Computed values

hydrogen-covered silicon (001)-2×1 surface with its in-plane lattice parameter changed by +3.0%, reaction SiCl2(g) + H* → SiHCl2* (insertion in a surface bond) at a surface Si atom, 2.51 nm² surface cell
functional: r2SCAN+rVV10
d(Si-Si) of the new bond, product: 2.35 Å
d(Si-H) of the new bond, product: 1.48 Å